Computed values

- Al(C2H5)2Cl(a) → Al(C2H5)2(a) + Cl(a) on IrAl(110)-Al/Ir: RPBE//rev-vdW-DF2 activation barrier from the adsorbed reactant 0.32 eV, energy of the transition state relative to the gas-phase reactant -0.45 eV
- wurtzite GaN (P6_3mc), H interstitial neighboring the F interstitial (H_{i}–F_{i}), charge 0, Cs symmetry, local vibrational mode: the highest of 8, mainly a stretch of N-H: r2SCAN harmonic wavenumber 3555 cm-1, harmonic wavenumber (D in place of the defect's H) 2590 cm-1, harmonic wavenumber (¹⁵N in place of ¹⁴N at an N 1.01 Å from the defect's H) 3548 cm-1
- NiSi(010) (clean surface, Pnma indexing, b = shortest axis), surface Ni atom (bonded to H and 4 Si, and to Si of the adsorbate; 0.2 Å above the adsorbate-free surface's top heavy atom) beside intact adsorbed SiH3, surface coverage 0.89 nm⁻²: RPBE ΔSCF on r2SCAN+rVV10 geometries (remark: its lab check passed, but had no case like this; the thin slab distorts; the surface is metastable, as it has a lower form; its calibration, in a metal, may not carry over; at best metastable, as a reacted form is lower) core-level Ni 2p3/2 binding energy (from the Fermi level, calibrated to one measured line) 853.17 eV
- amorphous multicomponent oxide with In, Ga and Zn cations in a mole ratio of 1:1:2, O atom (bonded to 2 In, 1 Ga and 1 Zn; to 1 In, 1 Ga and 1 Zn without the defect; 2.96 Å from the defect) at an O vacancy holding two H (charge 0; as two H on metals; the missing O was bonded to 1 In, 1 Ga and 2 Zn; nearest metals In at 1.9 Å, Zn at 2.4 Å, Zn at 2.4 Å, Ga at 2.7 Å and Zn at 3.4 Å): LAK on r2SCAN geometries (remark: such values missed their lab check; a learned potential made the glass; includes a lasting rearrangement of the glass) quadrupole coupling C_Q of ¹⁷O 1.50 MHz
- HCHO on the bare iridium (111) surface, coverage 0.98 per nm², reacted: split into CHO (on Ir) and H (on Ir), 1 C-H bond opened: RPBE (remark: the same calculation in r2SCAN+rVV10 missed its lab check; other products may be lower) reactive adsorption energy from the gas (negative if exothermic) -0.78 eV
- Au_5 cluster on the clean GaAs(110) surface, lowest-energy flat-lying configuration: r2SCAN+rVV10 (remark: may include a change of the surface itself; the flat form isn't level) shortest Au-Au distance within the cluster 2.64 Å, shortest distance to a surface As atom 2.40 Å, net Bader charge on the cluster -0.69 e, net Hirshfeld spin moment on the cluster 0.0 μB, adhesion energy against the free cluster frozen in this shape (positive if bound) 6.22 eV
- bare Cu(111), one impact of a neutral 25 eV Cl atom, incident along the normal, on a line that passes 0.71 Å from Cu at the top and 1.90 Å from Cu at the top, slab at 0 K: r2SCAN molecular dynamics (remark: one trajectory, not a mean) greatest depth of the Cl (below the host's highest atom, negative above it) -0.82 Å, closest approach of the projectile to any Cu atom 1.38 Å, greatest recoil energy of any of the slab's Cu atoms 14.74 eV
- interfacial O vacancy in the SiO2/Si(001) model 2, 1.4 Å into the Si from interface 1, total charge 0, reaction: Si-Si + H2O → Si-OH + H-Si: HISS (remark: one path at one site in one model; may include a change elsewhere in the stack; not checked against measurements) forward barrier 1.48 eV, reverse barrier 1.51 eV, reaction energy (final less initial state) -0.03 eV
- the reaction CH3CH2OH* → CH3CH2O* + H* on Ru(0001) precovered with 1.9 (Cp) per nm², 1.59 nm² cell: harmonic transition-state theory on rev-vdW-DF2 (remark: this method missed its lab check on clean surfaces' barriers) log10 of the forward rate constant in s⁻¹ (200 °C) 9.6, log10 of the forward rate constant in s⁻¹ (300 °C) 10.2, log10 of the forward rate constant in s⁻¹ (400 °C) 10.6, log10 of the backward rate constant in s⁻¹ (300 °C, per site at unit coverages) 3.5
- 4-cation-layer rutile (P42/mnm) TiO2(110) slab in vacuum, double-sided adsorption, 1 NH3 per side per (2×1) cell of 38 Å²: r2SCAN on r2SCAN+rVV10 geometries (remark: not checked against measurements) surface energy (mean of both faces, relative to the crystal and free NH3 at 0 K) 0.2 J/m2, energy change from the bare film (per NH3 taken up, negative if favorable) -1.042 eV
- amorphous multicomponent oxide with In, Ga and Zn cations in a mole ratio of 1:2:1, O atom (bonded to 2 In and 1 Ga; 2.76 Å from the defect) at interstitial H (charge -1; as H on metal; nearest metals Zn at 1.7 Å, In at 2.0 Å, In at 2.6 Å, Zn at 3.0 Å and Ga at 3.1 Å): LAK on r2SCAN geometries (remark: such values missed their lab check; a learned potential made the glass; usually not the lowest form at this charge) quadrupole coupling C_Q of ¹⁷O 4.09 MHz
- gas-phase ion-pair formation e⁻ + AlMe2(tBu) → AlMe2⁻ + tBu⁺ + e⁻: PBE0-D3(BJ)//ωB97X-D3(BJ) (remark: not checked against measurements) thermochemical threshold energy at 0 K 8.70 eV
- interstitial H in non-crystalline Ga-Zn oxide of metal ratio Ga:Zn = 1:2, +1 charge state, OH with O bonded to Zn×3 (2.03/2.12/2.13 Å), d(H···O) = 2.23 Å to the next O: r2SCAN (remark: a learned potential made the glass; this method's wavenumbers just missed their lab check) harmonic O-H stretch wavenumber 3627 cm-1, O-H bond length 0.972 Å, Bader charge of H 0.58 e
- am-InGaZnO4, Ga atom (bonded to 4 O; 3.70 Å from the defect) at interstitial H (charge -1; as H on metal; nearest metals In at 1.9 Å, In at 1.9 Å, Ga at 2.8 Å, Ga at 2.8 Å and Zn at 3.2 Å): HSE06 on r2SCAN geometries (remark: such values missed their lab check; a learned potential made the glass; usually not the lowest form at this charge; includes a lasting rearrangement of the glass) quadrupole coupling C_Q of ⁷¹Ga 10.7 MHz
- 4H-CSi, Ni at the Si position (Ni_{Si}), 4H polytype, charge -2, spin 1, on the hexagonal site of Si, about C3v symmetry, nucleus: Ni with 4 C at 2.01 to 2.03 Å, part of the defect and with the most spin: PBEsol on HSE06 geometries (remark: transition-metal guests' couplings missed their lab check; much of the isotropic part may be the PAW potential's error; the orbital term is left out, and may be large) isotropic ⁶¹Ni hyperfine coupling a 22.0 MHz
- ligand-exchange intermediate for In(CH3)3(g) + AlH3(g) → InH(CH3)2(g) + AlH2(CH3)(g), 2S+1 = 1, both reactant-side and product-side bonds present: ωB97X-D3(BJ) In-C distance (bond that the reaction breaks) 2.48 Å, In-C Mayer bond order (bond that the reaction breaks) 0.36, Al-H distance (bond that the reaction breaks) 1.74 Å, Al-H Mayer bond order (bond that the reaction breaks) 0.53, In-H distance (bond that the reaction forms) 1.90 Å, In-H Mayer bond order (bond that the reaction forms) 0.40
- aqueous conversion of [Hf(H3SiO4)(OH)5]²⁻ (octahedral, singlet, ligand bound by 1 O, protonated at O ×3) to [Hf(H2SiO4)(OH)4]²⁻ (octahedral, singlet, ligand bound by 2 O, protonated at O ×2), balanced by liquid water; ligand, in any protonation state: silicate: PBE0-D3(BJ)/SMD//B3LYP-D4 with no outer waters (remark: not checked against measurements) standard Gibbs energy change at 25 °C 16.4 kJ/mol
- oxygen-vacancy–hydrogen complex near the interface of an amorphous Al2O3 film on amorphous InGa3Zn2O8, d_int = 1.2 Å (in a-Al2O3, from interface #1): TASK (remark: one site in one model; shallow levels aren't counted; the passivant doesn't stay bonded at the defect; includes a wider rearrangement of the stack; its depth differs with its charge) stable charge with the Fermi level at the VBM of amorphous InGa3Zn2O8 3 e, stable charge with the Fermi level at the CBM of amorphous InGa3Zn2O8 1 e
- loss of one I atom from adsorbed SiBrI2 to the surface, forming SiBrI* and I*, on Si-terminated TaSi2(10-12): rev-vdW-DF2 (remark: this method missed its lab check) activation barrier from the adsorbed reactant 0.08 eV
- unpassivated silicon (100) in the p(2×2) tilted-dimer structure, surface Si atom (bonded to 3 Si, and to Cl of the adsorbate; 0.4 Å below the adsorbate-free surface's top heavy atom; one of 2 alike) beside intact adsorbed AlCl3, surface coverage 0.85 nm⁻²: r2SCAN+rVV10 shortest bond length Si-Si 2.36 Å, longest bond length Si-Si 2.40 Å, bond length Si-Cl (to the adsorbate) 2.38 Å
- NbCl5 adsorbed on Si-terminated NbSi2(10-12): rev-vdW-DF2 (remark: this method missed its lab check) adsorption energy (negative if bound) -2.58 eV, formation energy (against Nb(s), HCl(g) and H2(g)) -6.11 eV
- P in place of one W atom 4.6 Å below the W(100) surface: BEEF-vdW on rescaled rev-vdW-DF2 geometries (remark: the same calculation in rev-vdW-DF2 missed its lab check on pure metals) substitution energy (P taken from gaseous PH3 minus 3/2 H2, W returned to solid W) 1.69 eV
- Ba-doped m-Hf0.5Zr0.5O2 (P21/c), 6.25 cat% Ba, with 3.12% compensating O vacancies, polar-phase (111) in-plane lattice, ε_∥ = -2%, this phase in its lowest-energy epitaxial orientation, single quasirandom Hf15Zr15Ba2O62 supercell: r2SCAN+rVV10 mean Bader charge of Ba 1.53 e, mean Bader charge of Hf 2.71 e, mean Bader charge of Zr 2.67 e, mean Bader charge of O -1.35 e
- antipolar orthorhombic Pbca Hf0.5Zr0.5O2 with a titanium cation fraction of 6.25%, polar-phase (001) in-plane lattice, ε_∥ = -3%, this phase in its lowest-energy epitaxial orientation, single quasirandom Hf15Zr15Ti2O64 supercell: HSE06 on r2SCAN+rVV10 geometries (remark: not checked against measurements) highest filled level relative to the polar Pca21 film's (aligned at the anions) -0.23 eV, lowest empty level relative to the polar Pca21 film's (aligned at the anions) -0.23 eV
- HfO2 in the polar orthorhombic Pca2_1 phase, film constrained in plane to the (011) net of the polar phase, biaxially strained by +2%, in its own energetically favored orientation: PBEsol (remark: not checked against measurements) shortest edge of the pseudocubic cell 5.023 Å, middle edge of the pseudocubic cell 5.060 Å, longest edge of the pseudocubic cell 5.333 Å
- Nb5O9Sr2 (P4/mmm), after r2SCAN structural relaxation: r2SCAN + SOC ballistic conductance per area (across the (001) plane) 0.0786 ×10¹⁵ S/m², ballistic conductance per area (across the (100) plane) 0.318 ×10¹⁵ S/m², ballistic conductance per area (across the (110) plane) 0.294 ×10¹⁵ S/m², ballistic conductance per area (across the (101) plane) 0.301 ×10¹⁵ S/m², ballistic conductance per area (across the (111) plane) 0.287 ×10¹⁵ S/m²
- homogeneous gas reaction InCl3 + H → InCl2 + HCl (abstraction by H): transition-state theory with Eckart tunneling on PBE0-D3(BJ)//ωB97X-D3(BJ) (remark: overstated, as the saddle lies below the reactants) log10 of the rate constant in cm³ molecule⁻¹ s⁻¹ (100 °C, high-pressure limit) -9.7, log10 of the rate constant in cm³ molecule⁻¹ s⁻¹ (200 °C, high-pressure limit) -9.8, log10 of the rate constant in cm³ molecule⁻¹ s⁻¹ (300 °C, high-pressure limit) -9.9, log10 of the rate constant in cm³ molecule⁻¹ s⁻¹ (400 °C, high-pressure limit) -9.9
- beta-Ga2O3, Er at the Ga position (Er_{Ga}), Ga(oct) site, charge state 0, [defect] = 1 × 10²⁰ cm⁻³, directional average: PBEsol (partly with r2SCAN force constants) + T-matrix and Boltzmann transport (remark: the same calculation in r2SCAN missed its lab check) lattice thermal conductivity at 200 K 18.9 W/(m K), lattice thermal conductivity at 400 K 9.75 W/(m K), lattice thermal conductivity at 600 K 6.72 W/(m K)
- the reaction cyclo[CH2CH2CH2CH2CH2CH2]* → cyclo[CH2CH2CH2CH2CH2CH]* + H* on Si-terminated C54-TiSi2(111): harmonic transition-state theory on optB88-vdW//rev-vdW-DF2 (remark: the same calculation in rev-vdW-DF2 missed its lab check on barriers) log10 of the forward rate constant in s⁻¹ (200 °C) -3.2, log10 of the forward rate constant in s⁻¹ (300 °C) -0.6, log10 of the forward rate constant in s⁻¹ (400 °C) 1.3, log10 of the backward rate constant in s⁻¹ (300 °C, per site at unit coverages) 1.4, log10 of the reaction probability per collision from the gas (300 °C) -11.3
- RhF6/Al(CH3)3 process for Rh, RhF6(g) + 3 Al(CH3)3(g) → Rh(s) + 3 Al(CH3)F2(g) + 6 CH3(g): ωB97M(2) with measured sublimation enthalpies (remark: the same calculation in ωB97M-V missed its lab check) reaction enthalpy at 298 K -7.50 eV
- Sc- and Ta-codoped o-Hf0.5Zr0.5O2 (Pca2₁), Sc at 12.5% and Ta at 12.5% of the cation sublattice, cell and ions relaxed to zero stress, single Hf12Zr12Sc4Ta4O64 SQS cell: r2SCAN+rVV10 (remark: not checked against measurements) mean optical permittivity 4.98
- Ni4P2Y (P4_2/mnm), after r2SCAN structural relaxation: HSE06 + Boltzmann transport with a constant mean free path (remark: not checked against measurements) transverse orbital magnetoresistance Δρ/ρ (averaged over three axes, with field times mean free path at 100 T nm) 2.8 %, transverse orbital magnetoresistance Δρ/ρ (averaged over three axes, with field times mean free path at 1000 T nm) 54 %, longitudinal orbital magnetoresistance Δρ/ρ (averaged over three axes, with field times mean free path at 100 T nm) 1.2 %, longitudinal orbital magnetoresistance Δρ/ρ (averaged over three axes, with field times mean free path at 1000 T nm) 18 %